Calculated properties

## reaction C2H6* → 2 CH3* on Al-terminated D023-ZrAl3(110)
harmonic transition-state theory on optB88-vdW//rev-vdW-DF2 results
remark: the same calculation in rev-vdW-DF2 missed its lab check on barriers
base-10 logarithm of the forward reaction rate constant in s⁻¹ at 200 °C: -15.0
base-10 logarithm of the forward reaction rate constant in s⁻¹ at 300 °C: -10.4
base-10 logarithm of the forward reaction rate constant in s⁻¹ at 400 °C: -7.1
log10 of the reverse rate coefficient in s⁻¹ per surface site at 300 °C, for unit coverages of the reacting species: -11.2
log10 of the fraction of gas-phase collisions with the surface that lead to reaction at 300 °C: -21.9

## cubic Sc2O3 in Ia-3, Mg on Sc's site next to a vacancy of O, charge -1, on the Sc site with 6 O at 2.12 Å, atom: O with 3 Sc at 2.05 to 2.13 Å and 1 Mg at 2.13 Å, 2.1 Å from the defect
PBEsol ΔSCF on r²SCAN geometries results
remark: such values missed their lab check
O 1s binding energy shift with respect to the pristine bulk: -0.51 eV

## alpha-GaN, Mn atom occupying a Ga lattice site paired with a Ga vacancy (Mn(Ga)–V(Ga)), charge +1, spin 2, about C1 symmetry, nucleus: Mn with 4 N at 1.68 to 1.86 Å, part of the defect and with the most spin
DD-PBE0 on HSE06 geometries results
remark: not checked against measurements; a state with opposed spins is lower; the ground state is unsure
manganese-55 quadrupolar coupling constant: -29.4 MHz

## P42/nmc tetragonal ZrO2, Sc on 12.5% of cation sites, compensating O vacancies on 3.12% of O sites, coherent with the (001) plane of the polar phase at 0% biaxial strain, in its own most stable orientation, one SQS supercell (Zr28Sc4O62)
r²SCAN+rVV10 results
mean Bader charge on Sc atoms: 2.12 e
mean Bader charge on Zr atoms: 2.69 e
mean Bader charge on O atoms: -1.35 e

## one Nb atom adsorbed on α-cristobalite SiO2(101) with a surface F density of 4.9 nm⁻², adsorbed without reacting with the surface
rev-vdW-DF2 results
remark: the same calculation in r2SCAN+rVV10 missed its lab check; rests on an intact structure that is metastable against reacting with the surface; the program warned about an electronic state
single-atom adsorption strength relative to the gas-phase atom (higher = more strongly bound): 0.46 eV

## cubic Mo3Si in Pm-3n, Nb atom occupying a Si lattice site (Nb(Si))
optB86b-vdW on r²SCAN geometries results
remark: not checked against measurements
Nb impurity formation energy, referenced to bulk Nb and bulk Si: 2.13 eV

## missing oxygen atom with 2 added hydrogen atoms near the interface of o-Hf0.5Zr0.5O2(100) on a-SiO2, 0.6 Å deep in a-SiO2, measured from interface 1
r²SCAN results
remark: one site in one model; a metastable level in HSE06; the same calculation in HSE06 missed its lab check
position of the +2/+1 level above the valence-band top of orthorhombic Hf0.5Zr0.5O2: 3.95 eV
position of the +1/0 level above the valence-band top of orthorhombic Hf0.5Zr0.5O2: 2.26 eV

## a single Sb adatom at a B step (with a triangular microfacet) of Pd(111)
transition-state theory on RPBE with PBEsol's prefactor results
remark: the same calculation in r2SCAN+rVV10 missed its lab check on barriers; the slab's magnetism may be an artefact
rate constant k(25 °C) per path for terrace hops: 2.7e+10 s⁻¹
rate constant k(100 °C) per path for terrace hops: 6.6e+10 s⁻¹

## decomposition of the CoI adsorbate to Co and I adatoms on cobalt (0001)
rev-vdW-DF2 results
Co-I bond length in the transition state (breaking bond): 3.12 angstrom
TS imaginary mode frequency with a frozen slab (absolute value): 43 cm-1
net Bader charge of the adsorbate at the transition state: -0.16 e
ZPVE correction to the forward barrier height: 0.00 eV

## 4H-SiC (P63mc) doped with manganese to 3.0×10²¹ cm⁻³ (6.25% of the silicon sites), neutral dopant in a periodic supercell, quasi-cubic site with 4 C neighbors, undoped r2SCAN lattice parameters, 3m site symmetry, without SOC
LAK on r²SCAN geometries results
remark: not checked against measurements; another form is close in energy, and other methods may prefer it
mean energy of the lowest minority-spin Mn d level in the conduction band above the valence band edge: 3.36 eV
lower band edge of the lowest minority-channel Mn d resonance in the conduction band with respect to the VBM: 2.79 eV
minority-spin lowest Mn d band top in the conduction band, referenced to the valence band maximum: 3.88 eV
lowest minority-spin CB Mn d level occupation: 0.0 %
Mn weight of the lowest minority-spin Mn d level in the conduction band: 78 %

## a-GaZnO (Ga:Zn = 5:1), O atom (bonded to 3 Ga; 2.26 Å from the defect) at interstitial H (charge -1; as a hydroxyl; nearest metals Ga at 2.2 Å, Zn at 2.5 Å, Ga at 2.5 Å, Ga at 2.7 Å and Ga at 3.1 Å)
LAK on r²SCAN geometries results
remark: such values missed their lab check; a learned potential made the glass; metals trap two of the electrons; includes a lasting rearrangement of the glass
oxygen-17 quadrupolar coupling C_Q: 4.41 MHz

## a-GaZnO (Ga:Zn = 1:1), O atom (bonded to 2 Ga and 1 Zn; 2.89 Å from the defect) at interstitial H (charge +1; as a hydroxyl; nearest metals Ga at 2.4 Å, Ga at 2.5 Å, Ga at 2.6 Å, Zn at 2.9 Å and Zn at 3.1 Å)
r²SCAN results
remark: not checked against measurements; a learned potential made the glass; includes a lasting rearrangement of the glass; without the cell's charged background, about 0.2 eV higher per unit of positive charge; with the core hole its sign may differ
initial-state O 1s binding energy relative to the average for oxygen in the defect-free film: 0.21 eV
change in the atom's initial-state O 1s binding energy on introducing the defect: -0.21 eV

## a-GaZnO (Ga:Zn = 1:2), O atom (bonded to 1 Ga and 3 Zn at 1.87 to 2.21 Å), non-defective cell, melt-quench realization 3
r²SCAN results
remark: such values missed their lab check; a learned potential made the glass
oxygen-17 quadrupolar coupling C_Q: 5.65 MHz
electric field gradient asymmetry parameter: 0.60

## a single Ru adatom at a close-packed step of Ni(100)
RPBE results
remark: the same calculation in r2SCAN+rVV10 missed its lab check on metal adatoms; one such structure, met by chance
ΔE_ads relative to the free atom, after incorporation into or rearrangement of the surface: -5.022 eV

## a-InZnO (In:Zn = 5:1), O atom (of a hydroxyl; neighbours Zn at 2.07 Å (which has 4 O), In at 2.14 Å (5 O); H at 0.994 Å; 0.99 Å from the defect) at interstitial H (charge -1; as a hydroxyl; nearest metals Zn at 2.5 Å, In at 2.6 Å, In at 2.9 Å, In at 2.9 Å and In at 3.0 Å)
LAK on r²SCAN geometries results
remark: such values missed their lab check; a learned potential made the glass; it may ionize in a larger cell; metals trap two of the electrons, and in HSE06 such forms are almost never as stable as charge +1
oxygen-17 quadrupolar coupling C_Q: 5.89 MHz
electric field gradient asymmetry parameter: 0.85

## non-crystalline In–Ga–Zn oxide with [In]:[Ga]:[Zn] = 2:3:1, Zn atom (with a share of the trapped electrons; neighbours O at 1.95, 1.96 and 2.34 Å; nearest metal In at 2.53 Å; 0.93 Å from the defect) at an O vacancy with one H 2.9 Å away (charge -1; as H on metal; the missing O was bonded to 2 In and 2 Ga; the metals nearest to the vacant site are Zn at 0.9 Å, In at 2.2 Å, In at 2.4 Å, Ga at 2.6 Å and Zn at 3.4 Å)
HSE06 ΔSCF on r²SCAN geometries results
remark: not checked against measurements; a learned potential made the glass; metals trap two of the electrons, and in HSE06 such forms are almost never as stable as charge +1; without the cell's charged background, about 0.2 eV higher per unit of positive charge
XPS chemical shift ΔE_b of the Zn 2p level relative to its mean in the defect-free film: 0.26 eV

## pristine Ru(0001), one impact of a neutral 35 eV Ar atom, normal incidence, aimed 0.1 Å from the center of the widest gap in the top layer, impact parameters 1.46 and 1.58 Å to two top-layer Ru atoms, slab temperature 0 K, depth measured from the topmost host atom (negative above it)
r²SCAN molecular dynamics results
remark: one trajectory, not a mean
PE gain (t = 614.5 fs): 8.89 eV

## initially clean (010) facet of α-phase MoO3 with HBr adsorbed to a surface density of 7.0 × 10¹⁴ molecules/cm², A = 1.29 nm² per surface cell
r²SCAN+rVV10 results
remark: a rebuilt layer, which a real surface needn't reach; from a provisional projection; the slab may be too thin
mean H-O ICOHP for added H bonded to 1 O: -8.98 eV
mean ICOBI per H–O bond, added H with 1 O neighbours: 0.70

## monoclinic ZrO2 in P21/c, Tc atom occupying a Zr lattice site (Tc(Zr)), net magnetization 2 μB (q = -3), 1 μB (q = -4), metastable geometry for q = -4
r²SCAN results
remark: one charge is never the lowest (negative U); the spin is unsure; one charge would lose its carrier to a band; such energies were too low in their lab check
vertical photoionisation energy for electron release from charge state -4: 0.95 eV

## amorphous In-Ga-Zn oxide (In:Ga:Zn = 3:2:1), O atom (bonded to 2 In and 1 Ga; 3.98 Å from the defect) at interstitial H (charge +1; as a hydroxyl; nearest metals Zn at 2.4 Å, In at 2.5 Å, Zn at 2.5 Å, Ga at 2.6 Å and Zn at 2.7 Å)
LAK on r²SCAN geometries results
remark: such values missed their lab check; a learned potential made the glass
oxygen-17 quadrupolar coupling C_Q: 5.29 MHz

## aqueous conversion of [Ru(C2H5O7P2)(OH)(H2O)2] (octahedral, triplet, ligand bound by 1 alcohol O and 2 phosphoryl O, protonated at phosphoryl O ×2) to [Ru(C2H6O7P2)(OH)2(H2O)] (trigonal bipyramidal, singlet, ligand bound by 1 alcohol O and 1 phosphoryl O, protonated at phosphoryl O ×3), balanced by liquid water; ligand, in any protonation state: 1-hydroxyethane-1,1-diphosphonate
r²SCAN-D4/SMD//B3LYP-D4 with no outer waters results
remark: not checked against measurements
standard free energy change ΔG° at 25 °C: 43.8 kJ mol⁻¹

## hexagonal La2O3 in P-3m1, Si on La's site next to a vacancy of O, charge +2, spin 1/2, on the O site with 6 La at a mean 2.73 Å, about Cs symmetry, nucleus: La with 6 O at 2.33 to 2.66 Å, 3.85 Å from the atom with the most spin, mean of 2 alike
DD-PBE0 on HSE06 geometries results
remark: the isotropic part lacks core polarization
¹³⁹La isotropic hyperfine coupling constant: 186 MHz
¹³⁹La dipolar hyperfine term A_dip (A∥ = A_iso + 2A_dip): 25.1 MHz

## amorphous Al2O3 on amorphous InGaZn4O7, Mg on Zn's site with added H (charge +1; 2.2 Å into the amorphous InGaZn4O7 from the interface; nearest its centre are O at 1.7 Å, Zn at 2.2 Å and Mg at 2.2 Å) in a stack
PBEsol on HSE06 geometries results
remark: atoms' shifts narrowly missed their lab check; one small model of the interface
defect-induced initial-state ΔE_B(O 1s) for one atom at a distance of 1.7 Å from the defect center: -0.12 eV
defect-induced initial-state ΔE_B(Zn 2p) for one atom at a distance of 2.2 Å from the defect center: 0.29 eV
defect-induced O 1s core-level binding energy shift (initial-state approximation, single atom at 2.5 Å from the defect centre, lower-valued of 2 groups there): 0.21 eV
defect-induced O 1s XPS binding energy shift in the initial-state approximation for the one atom of the higher-valued of 2 types located 2.5 Å from the center of the defect: 1.16 eV
mean defect-induced chemical shift of the oxygen 1s binding energy (initial state, 2 atoms, lower-valued of 2 environments at 2.6 Å from the defect centre): -0.09 eV
defect-induced O 1s XPS binding energy shift in the initial-state approximation for the one atom of the higher-valued of 2 types located 2.6 Å from the center of the defect: 0.27 eV

## alpha-Al2O3 in R-3c, native Al interstitial (Al(i)), net magnetization 1 μB (q = 0), 0 μB (q = -1), metastable geometry for q = -1
HSE results
remark: a lower electronic state was found; such values missed their lab check
PL FWHM (0 K, hole capture, initial charge -1): 0.58 eV